Formula & Space group & System & Functional & Remark & Result \\
\hline
α-quartz silicon dioxide & P3$_2$21, No. 154 & complex of a Si vacancy and an O vacancy, charge -1, spin 1/2, about C1 symmetry, nucleus: O with 2 Si at 1.67 Å, part of the defect, 2.77 Å from the atom with the most spin & r2SCAN on HSE06 geometries & in a test radical the isotropic part was over 25% off the all-electron value & a$_{iso}$(¹⁷O) 1.48 MHz; electron–nuclear dipolar coupling constant T for ¹⁷O (A∥ = A$_{iso}$ + 2T) -0.20 MHz \\
monoclinic hafnium dioxide & - & complex of C incorporated on the O sublattice and C incorporated on the O sublattice, charge +1, spin 1/2, on the O site with 3 Hf at a mean 2.08 Å and the O site with 3 Hf at a mean 2.08 Å, about C1 symmetry, nucleus: O with 4 Hf at 2.15 to 2.26 Å, 2.98 Å from the atom with the most spin & DD-PBE0 on HSE06 geometries & - & a$_{iso}$(¹⁷O) -4.86 MHz; electron–nuclear dipolar coupling constant T for ¹⁷O (A∥ = A$_{iso}$ + 2T) -2.96 MHz; ¹⁷O quadrupolar coupling constant C$_Q$ 0.48 MHz; net spin within the atom's Voronoi cell 0.023 electrons \\